1. TiN(111), with a full layer of NH in the places of the next N, intact adsorbed AlEt3, coverage 1.08 per nm²: r²SCAN on r²SCAN+rVV10 geometries (remark: an idealized termination) electron work function (EWF) with adsorbate 4.02 eV